- Sr2RuNbO6 in #87, uniaxial strain ∥ [110]: -3%: GGA-PBEsol lattice parameter c 8.027 Å, density ρ 6.361 g/cc, mean nearest-neighbour distance 2.088 Å, shortest bond length from Sr to its first coordination sphere 2.591 Å, largest Sr–ligand distance in the first coordination shell 3.043 Å, mean strain normal to the load axis 0.649 %
- K2TaNbO6 in #123, +1.5% shear deformation between [110] and [001]: r²SCAN+rVV10 computed E_g (direct) 2.377 eV
- ordered GaSe0.5S0.5 in #187: PBE+D3(BJ) length of lattice vector a 3.695 Å, lattice parameter c 15.65 Å, density ρ 4.497 g/cc, mean nearest-neighbour distance 2.417 Å, shortest bond length from Ga to its first coordination sphere 2.380 Å, largest Ga–ligand distance in the first coordination shell 2.459 Å
- Ga3Al3N4P2 in #8: PET-MAD-S 1.6 (machine-learned potential) G_VRH 76.66 GPa, Young's modulus E in the Hill approximation 196.0 GPa
- ordered HgS0.2Te0.8 in #160: Stillinger-Weber (force field) G_VRH 15.48 GPa, Young's modulus E in the Hill approximation 41.79 GPa, single-crystal elastic constant C11 69.23 GPa, single-crystal elastic constant C12 36.70 GPa, single-crystal elastic constant C13 33.42 GPa, single-crystal elastic constant C33 71.71 GPa
- CdHg2ZnTe4 in Pmm2: MACE-MPA-0+D3(BJ) (machine-learned potential) ΔH_f -0.23 eV atom⁻¹
- Mn3Ni3Sn2 in Pm, -2.4% uniaxial strain along [100]: GGA-PBE largest Mn–ligand distance in the first coordination shell 2.971 Å, mean strain normal to the load axis 0.702 %
- AgCrTiS4 in #10, lattice parameters set to AgCrHfS4 values: GGA-PBEsol largest atomic spin magnetic moment 2.751 μ_B